First-principles data

CdMnS₂ (No. 160), (11-20) facet, 6.1 Å film by GGA-PBE (remark: not the ground state) => mean nearest-neighbour distance 2.395 Å, separation of the film's two opposite outermost atomic planes 4.447 Å, separation of the closest pair of atoms 2.327 Å